DFT results

According to HSE06, K2LiHoCl6 [P21/c] (remark: 4f levels left out) has a calculated least direct gap of 6.88 eV.

According to r2SCAN+rVV10, C7H5FN2S [P21/c] has an electrons per atom (filled shells, C 2p) of 2.6, a band centre from the valence band top (filled shells, C 2p) of -5.53 eV, an electrons per atom (filled shells, H 1s) of 0.6, a band centre from the valence band top (filled shells, H 1s) of -7.13 eV, an electrons per atom (filled shells, N 2p) of 3.9 and a band centre from the valence band top (filled shells, N 2p) of -5.30 eV.

According to r2SCAN, BaCuZnP2 [C2/m] (remark: elastically unstable) has a density of 5.01 g/cm³.

At the r2SCAN level, Pd2Ag5Al [Pbam] shows a unscreened plasma energy of free electrons of 5.33 eV, a least unscreened plasma energy over polarisations of 4.72 eV, a plasmonic quality −ε1/ε2 at 633 nm of 1.7, a sunlight absorbed by an opaque piece of 25 %, a daylight through a 10 nm film of 45 % and a width of hyperbolic range of 0.00 eV.

At the r2SCAN+rVV10 level, K4Pu3ZrS8 [R-3m] shows a resistivity times mean free path along worst axis of 298 ×10⁻¹⁶ Ω m² and a spin polarisation of current of 100 %.

According to r2SCAN, HfZrP [Pnma] has a nearest neighbours (Hf–P) of 2.62 Å and a nearest neighbours (Zr–P) of 2.74 Å.

According to r2SCAN, Ti4FeCu [P4/mmm] has a mean Bader basin volume (Ti) of 13.1 Å³, a mean Bader basin volume (Fe) of 17.5 Å³ and a mean Bader basin volume (Cu) of 18.1 Å³.

According to r2SCAN+SOC, RbCaInCl6 [P-31c] has a valence spin splitting of 0.00 meV, a valence spin splitting coefficient α of 0.00 eV Å, a conduction spin splitting of 0.00 meV and a conduction spin splitting coefficient α of 0.00 eV Å.

At the r2SCAN shifted to the HSE06 gap level, BaCu(SeO4)2 [P-1] shows a refractive index at long wavelengths of 1.75, an electronic permittivity of 3.07, a refractive index at 589 nm of 1.77, a birefringence at long wavelengths of 0.074, a birefringence at 589 nm of 0.081 and a Abbe number of 55.

At the r2SCAN level, Ca2Ni4InSb3 [P-4m2] shows a unscreened plasma energy of free electrons of 4.61 eV, a least unscreened plasma energy over polarisations of 4.40 eV, a lowest plasmon of 14.53 eV, a plasmonic quality −ε1/ε2 at 633 nm of 0.19, a sunlight absorbed by an opaque piece of 44 % and a daylight through a 10 nm film of 43 %.

According to r2SCAN, Na4PuO5 [I4/m] has a calculated least direct gap of 1.05 eV and a calculated band gap with spin-orbit coupling of 0.91 eV.

According to r2SCAN+rVV10, NaBa2CeSe4 [P2/m] has a site moments (Ce) of 1.02 μB.